Computed values

pristine Cu(111) compared to a-HfO2 with a surface OH density of 6.7 per nm², initial uptake of methoxo(methyl)bis(methylcyclopentadienyl)hafnium after the inhibitor (dimethylamino)trimethylsilane (100 Pa; a layer with a one-molecule gap in each cell wherever it stays), precursor pressure at the surface 10 Pa
functional: transition-state theory on rev-vdW-DF2//r2SCAN+rVV10 (no better than guessing on published processes)
remark: this method missed its lab check on sticking probabilities; first steps on ideal surfaces, not a film's selectivity; one patch of a glass that a learned potential made; the limits are for a further step that takes 1 s or no time; this approach missed its lab check on selectivity; uptake on Cu(111) may be too high; uptake on HfO2 is rough
lower bound on the orders of magnitude by which uptake is faster on Cu(111) than on HfO2 at 150 °C: 3.9
lower bound on the orders of magnitude by which uptake is faster on Cu(111) than on HfO2 at 250 °C: 3.4
orders of magnitude by which uptake on Cu(111) is faster than on HfO2 at 150 °C, upper limit: 12.2
orders of magnitude by which uptake on Cu(111) is faster than on HfO2 at 250 °C, upper limit: 10.1